Computed values

formula	case	method	mean distance from C to 3 O neighbours (for the defect's C) [Å]
sapphire (Al2O3)	C_Al-Hf_Al, charge state +2, C3 symmetry	PBEsol at r2SCAN's lattice	1.302